Simulation summary

When palladium incorporated on the copper sublattice (PdCu) in stannite Cu₂CdSnS₄ (substitution level 1/8) is calculated with HSE06 hybrid DFT, the calculated maximum bandgap in the neighbourhood of the Fermi energy is 0.229 eV and the calculated occupied-unoccupied gap is 0.000 eV. Experimentally, undoped Cu2CdSnS4 (tetragonal, I-42m) has a band gap of 1.38 eV.